Computed values

| formula | system | theory | remark | segregation energy from a substitutional site in bulk RhAl (negative if bound) [eV] |
|---|---|---|---|---|
| Σ5 (310)[001] symmetric tilt coincidence-site-lattice boundary in CsCl-type RhAl with Rh occupying the Al site | on an Al site 1.9 Å from the boundary plane, one antisite atom per 0.84 nm² | DFT-r2SCAN | not checked against measurements | -0.28 |